Simulation summary

Q: What does DFT-r2SCAN give for orthorhombic Gd-Rh-Pt compound GdRhPt (space group Imma, No. 74)?
A: The magnetisation μ$_{0M}$ is 1.53 T and the spin polarisation P(E$_{F}$) is 16 %.

Q: What does DFT-r2SCAN give for trigonal BaPaUO$_{6}$ (barium protactinium uranium oxide) (space group P$\bar{3}$1c, No. 163)?
A: The magnetisation μ$_{0M}$ is 0.070 T.